{"formula": "low-cristobalite SiO2(101) (single-silanol coverage: 4.9 nm⁻²)", "case": "band of the bend of OH bonded to Si (the highest in wavenumber of 3 such; one mode per cell) at the reacting site after the step O-Ru(C5H5)(CO)2* + H2O → O-Ru(OH)(CO)2* + CpH (earlier: RuCpEt(CO)2 binds at O-H and loses Et as C2H6), 1.6 nm² cell", "xc": "rev-vdW-DF2", "remark": "such values missed their lab check in r2SCAN+rVV10; the product may have lower forms", "harmonic wavenumber [cm-1]": 1228}